Calculated properties

Task: estimate the r2SCAN+rVV10 result for cubic CoSi(100) deposited on β-BiF3(100), coincidence cell 2.
Answer: shortest nearest-neighbour distance across the interface 1.68 Å and interface dipole potential step ΔV -0.240 eV

Q: What does r2SCAN+rVV10 give for P6/mmm YSi2(10-10) on P21/c La2SiO5(010), fit 2?
A: The shortest nearest-neighbour distance across the interface is 1.72 Å and the interface dipole potential step ΔV is 1.37 eV.

Q: What does r2SCAN+rVV10 give for face-centered cubic Au(111) deposited on defect chalcopyrite ZnAl2Se4(001)?
A: The shortest nearest-neighbour distance across the interface is 2.44 Å and the interface dipole potential step ΔV is -0.732 eV.

Task: estimate the r2SCAN+rVV10 result for cubic CoSi(110) deposited on pyrochlore-type La2Zr2O7(110).
Answer: shortest nearest-neighbour distance across the interface 1.68 Å and interface dipole potential step ΔV 2.38 eV

Task: estimate the r2SCAN+rVV10 result for cubic PtAl(100) deposited on t-ZrO2(100), coincidence cell 2.
Answer: shortest nearest-neighbour distance across the interface 1.83 Å and interface dipole potential step ΔV 1.47 eV

Q: What does r2SCAN+rVV10 give for face-centered cubic Pt(110) deposited on cubic CoAl2O4(110), coincidence cell 2?
A: The shortest nearest-neighbour distance across the interface is 2.06 Å and the interface dipole potential step ΔV is 0.0793 eV.

Q: What does r2SCAN+rVV10 give for cubic BaNbO3(110) deposited on cubic CdS(110)?
A: The shortest nearest-neighbour distance across the interface is 2.59 Å and the interface dipole potential step ΔV is -1.19 eV.

Task: estimate the r2SCAN+rVV10 result for fcc Ni(100) deposited on monoclinic InNbO4(11-1).
Answer: shortest nearest-neighbour distance across the interface 1.90 Å and interface dipole potential step ΔV 0.177 eV

Q: What does r2SCAN+rVV10 give for cubic LaS(100) deposited on C-type Lu2O3(110)?
A: The shortest nearest-neighbour distance across the interface is 2.47 Å and the interface dipole potential step ΔV is 0.630 eV.

Task: estimate the r2SCAN+rVV10 result for Im-3m K(110) on C2/c Bi2Se3O10(100).
Answer: shortest nearest-neighbour distance across the interface 2.62 Å and interface dipole potential step ΔV -2.59 eV

Task: estimate the r2SCAN+rVV10 result for orthorhombic Cr3C2(001) deposited on hexagonal CdSe(10-10).
Answer: shortest nearest-neighbour distance across the interface 2.45 Å and interface dipole potential step ΔV -0.0593 eV

Q: What does r2SCAN+rVV10 give for Fm-3m LaSe(100) on Fm-3m Mg2Sn(111)?
A: The shortest nearest-neighbour distance across the interface is 2.68 Å and the interface dipole potential step ΔV is -0.614 eV.

Q: What does r2SCAN+rVV10 give for α-Co2Si(101) deposited on tetragonal ScVO4(101)?
A: The shortest nearest-neighbour distance across the interface is 1.78 Å and the interface dipole potential step ΔV is 1.33 eV.

Q: What does r2SCAN+rVV10 give for hexagonal AuSn(10-11) deposited on hexagonal CdSe(10-10)?
A: The shortest nearest-neighbour distance across the interface is 2.56 Å and the interface dipole potential step ΔV is -0.575 eV.

Task: estimate the r2SCAN+rVV10 result for TiSi2(111) [Fddd] deposited on hexagonal Si3N4(10-10).
Answer: shortest nearest-neighbour distance across the interface 1.80 Å and interface dipole potential step ΔV -0.601 eV

Task: estimate the r2SCAN+rVV10 result for marcasite-type NiSb2(110) deposited on orthorhombic CaZrO3(001).
Answer: shortest nearest-neighbour distance across the interface 1.98 Å and interface dipole potential step ΔV 1.42 eV